Simulation summary

amorphous HfO2 with 6.7 OH per nm², reaction O-H* + HfCl4 → O-HfCl3* + HCl at a full inhibitor layer of 1,2-ethanedithiol (bound by ethanedithiol + OH* → C2H5S2* + H2O; 3.3 per nm²), 1.19 nm² cell; r2SCAN+rVV10 (remark: an unconfirmed saddle; one patch of a glass that a learned potential made); H–Cl distance between the reacting atoms in the transition state: 1.49 angstrom; Hf–O distance between the reacting atoms in the transition state: 2.20 angstrom; O–H distance between the reacting atoms in the transition state: 1.32 angstrom; Hf–Cl distance between the reacting atoms in the transition state: 3.70 angstrom